Calculated properties

## a-InGaZnO<sub>4</sub> model prepared by cooling at 270 K/ps, Ga atom (neighbours O at 1.82, 1.85 and 1.88 Å; H at 1.57 Å; nearest metal Ga at 2.98 Å; 1.57 Å from the defect) at interstitial H (charge -1; as H on metal; nearest metals Ga at 1.6 Å, Ga at 2.3 Å, In at 2.5 Å, Ga at 3.0 Å and Ga at 3.2 Å)
LAK ΔSCF on r2SCAN geometries results
remark: not checked against measurements; a learned potential made the glass; usually not the lowest form at this charge; without the cell's charged background, about 0.2 eV higher per unit of positive charge
Ga 2p core-level binding energy shift relative to the Ga average in the defect-free film: -0.12 eV